Simulation summary

SOGGA predicts that Hf$_2$TiSnTe$_8$ in P2/m, No. 10 (remark: doubtful: it includes the strain energy of another functional's geometry) has a formation energy from the elements of -0.56 eV atom⁻¹. hybrid DFT (HSE06) predicts that Sc$_6$SbSe$_5$ in C2/m, No. 12 (remark: doubtful: it includes the strain energy of another functional's geometry) has a formation energy from the elements of -1.64 eV atom⁻¹. optB86b-vdW predicts that Ti$_7$CN$_6$ in C2/m, No. 12 has a density of states within about 0.4 eV of the Fermi energy of 0.406 states/eV per atom. hybrid DFT (HSE06) predicts that GdMnSb$_2$O$_8$ in P2, No. 3 has a formation energy from the elements of -1.93 eV atom⁻¹. BEEF-vdW gives a neutral potassium interstitial (K$_{i}$) in Cu$_3$AsS$_4$ in P-43m, No. 215 (32-site supercell, all Δμ = 0 relative to the elemental phases) (remark: doubtful: it includes the strain energy of another functional's geometry) a formation energy of 1.96 eV. DFT (PBEsol) predicts that a neutral manganese vacancy (V$_{Mn}$) (site 1 of 2) in Mn$_4$GeS$_8$ in R-3m, No. 166 (periodic cell with 26 atoms) has a density of states within about 0.4 eV of the Fermi energy of 0.377 states/eV per atom, a spin polarisation in the vicinity of the Fermi level of -42.26 %, a total spin magnetic moment of the cell of 18.61 μB and a maximum local spin moment of 2.949 μB. HISS predicts that a neutral As vacancy (next to 4 Al) in InAl3As3Sb in Pm (32-atom cell) has a calculated largest gap near E$_F$ of 0.413 eV, a calculated E$_{LUMO}$ − E$_{HOMO}$ of 0.344 eV, a total spin magnetic moment of the cell of 1 μB and a maximum local spin moment of 0.141 μB. r2SCAN+SOC gives a neutral Nb vacancy in Nb2PtPd9 in P4/mmm (24-atom cell) (remark: doubtful) a density of states within about 0.4 eV of the Fermi energy of 0.752 states/eV per atom. DFT (PBEsol) gives substitutional nitrogen on the oxygen site (N$_{O}$) (site 4 of 4) in Na$_4$CoO$_4$ in P-1, No. 2 (1 out of 16) (remark: not the ground state) a maximum local spin moment of 2.913 μB. HISS predicts that the (100) AuSn surface in Pnma, No. 62 (thickness t = 8.7 Å) (remark: doubtful: it includes the strain energy of another functional's geometry) has a surface formation energy of 0.65 J m⁻². DFT (PBEsol) predicts that CaPd$_2$Sn in P6$_3$/mmc, No. 194 has a formation energy from the elements of -0.74 eV atom⁻¹. DFT (r2SCAN) gives YAgCu in I4mm, No. 107 a unit-cell edge length a of 3.579 angstrom and a lattice parameter c of 9.085 angstrom. DFT (r2SCAN) predicts that Ir21Al2Cd in Immm has a density of 20.35 g cm⁻³, an average nearest-neighbor distance of 2.672 angstrom, a unit-cell edge length a of 5.455 angstrom, a b-axis lattice constant of 7.690 angstrom, a lattice parameter c of 16.35 angstrom and a mean nearest-neighbour (NN) distance of cadmium for a coordination number of 12 of 2.783 angstrom. DFT (LDA) gives Ni3Al8 in C2/m a density of states within about 0.4 eV of the Fermi energy of 0.483 states/eV per atom. optB88-vdW gives substitutional antimony on the sulfur site (Sb$_{S}$) (next to 5 Cd and 1 Sn) in Cd$_3$SnS$_4$ in P4/mmm, No. 123 (1 out of 16) (remark: doubtful: it includes the strain energy of another functional's geometry) a substitutional energy of 1.98 eV. DFT (r2SCAN) gives the (001) TiVSn surface in I4/mmm, No. 139 (thickness t = 7.1 Å) a density of states within about 0.2 eV of the Fermi energy of 0.758 states/eV per atom. PET-MAD-S 1.6 (machine-learned potential) gives substitutional nitrogen on the sulfur site (N$_{S}$) (site 6 of 6) in TaSn$_4$S$_6$Se$_4$ in P3m1, No. 156 (1 out of 18) (remark: doubtful: it includes the strain energy of another functional's geometry) a substitutional energy of 2.88 eV. r2SCAN+rVV10 predicts that a neutral Au vacancy (next to 4 Ag and 8 Au) in NiAu4Ag in P4/mmm (24-atom cell, from the pure elements) has a formation energy of 0.86 eV. hybrid DFT (HSE06) gives the (100) SrCuNiF$_6$ surface in C2, No. 5 (thickness t = 5.4 Å) an electron affinity of 3.96 eV. DFT (LDA) gives the (100) AgIBr$_2$ surface in C2/m, No. 12 (thickness t = 3.7 Å) (remark: doubtful: it includes the strain energy of another functional's geometry) a surface formation energy of 0.17 J m⁻². DD-RSH-CAM gives YRhZn$_4$ in F-43m, No. 216 a calculated largest gap near E$_F$ of 0.313 eV and a calculated E$_{LUMO}$ − E$_{HOMO}$ of 0.313 eV. vdW-DF-C09 gives the (11-20) Ba$_2$PI surface in R-3m, No. 166 (thickness t = 9.4 Å) an electron affinity of 1.03 eV. evGW0@r2SCAN predicts that a neutral nitrogen vacancy (V$_{N}$) (3-fold site) in AlB$_4$N$_5$ in I-4, No. 82 (periodic cell with 30 atoms) has a calculated largest gap near E$_F$ of 2.123 eV and a calculated E$_{LUMO}$ − E$_{HOMO}$ of 2.055 eV. DFT (r2SCAN) predicts that the (100) LaRuNiAs$_2$ surface in P4/nmm, No. 129 (thickness t = 6.4 Å) has a surface formation energy of 1.28 J m⁻². DFT (r2SCAN) gives Mg3BeGe4P8 in C2 an absorption edge at α = 10 μm⁻¹ of 2.421 eV, a R(589 nm) of 32.23 %, a refractive index at a wavelength of 589 nm of 3.618, an imaginary refractive index (589 nm) of 0.165, a refractive index at a wavelength of 193 nm of 1.757 and an imaginary refractive index (193 nm) of 2.504. AM05 predicts that As on the Se site in a sheet of Ga₄TeSeS₂ (substituted fraction x = 1/4) (remark: doubtful) has an electron affinity of 4.99 eV. DFT (r2SCAN) gives substitutional sodium on the lithium site (Na$_{Li}$) (site 2 of 2) in Cs$_2$Li$_3$GaO$_4$ in Ibam, No. 72 (1 out of 12) a unit-cell edge length a of 5.053 angstrom, a b-axis lattice constant of 10.10 angstrom, a lattice parameter c of 11.89 angstrom, a mean dopant-site bond length (CN = 4) of 2.199 angstrom and a relative change in volume per atom of 2.140 %. hybrid DFT (HSE06) predicts that P substituting for N in Fe7InN2 in Fm-3m (1 in 8) has a total spin magnetic moment of the cell of 76.55 μB and a maximum local spin moment of 3.289 μB. hybrid DFT (HSE06) gives the (100) RhSbO$_4$ surface in I4$_1$md, No. 109 (thickness t = 9.8 Å) (remark: doubtful) a calculated E$_{gap}$ of 0.65 eV. WC gives Al substituting for Li in LiNi2P2 in I4/mmm (1 in 5) a density of states within about 0.4 eV of the Fermi energy of 0.476 states/eV per atom. DFT (LDA) predicts that NbWV2S8 in Imm2 has a density of states within about 0.4 eV of the Fermi energy of 0.554 states/eV per atom, a spin polarisation in the vicinity of the Fermi level of -7.00 % and a maximum local spin moment of 0.654 μB. DFT (PBEsol) gives the (110) TiNi$_4$ surface in I4/m, No. 87 (thickness t = 11.9 Å) a workfunction of 4.57 eV.